Computed values

| formula | symmetry | case | method | atomic volume [Å3/atom] |
|---|---|---|---|---|
| Al3NPAs | Imm2 | +0.5% uniaxial strain along [010] | LAK | 17.4 |